{"compound": "reaction Al(iPr-amd)(C2H5)2* → Al(C2H5)2* + iPr-amd* on Al/Cu-terminated θ-CuAl2(101)", "system": "iPr-amd: N,N'-diisopropylacetamidinate", "method": "r2SCAN+rVV10//rev-vdW-DF2", "remark": "the same calculation in rev-vdW-DF2 missed its lab check", "intrinsic activation energy of the surface step, from the adsorbed reactant [eV]": 0.07, "transition-state level on the energy profile, with the gas-phase reactant as zero [eV]": -1.11}
{"compound": "hydroxylated (101) face of α-cristobalite (SiO2) bearing 4.9 Q³ silanols per nm²", "system": "etch step (*O)SiF3 + HCl(g) + NH3(g) → *OH + NH3(g) + SiClF3(g) (HCl breaking the last Si-O back bond, with NH3 as the proton's relay; once the site has reacted with 2 HF), supercell cross-section 1.63 nm²", "method": "HSE06-D3(BJ)//r2SCAN+rVV10 with a ωB97M-V cluster correction", "remark": "r2SCAN+rVV10 missed its lab check on barriers; a better way to the gas may need less; a higher saddle may lie on the way; a proton is already shared or passed in the adsorbed state; the saddle covers only a later part of the step", "overall activation energy (maximum energy rise from any state to any later state, desorption included) [eV]": 2.49}